Simulation summary

ZrCrN2 (space group P-6); rev-vdW-DF2; mean density of states in a window of roughly ±0.4 eV centred on EF: 0.486 states/eV per atom
rock-salt strontium oxide (space group Fm-3m); PBEsol; calculated bandgap energy: 3.15 eV [observed: band gap = 5.8 eV]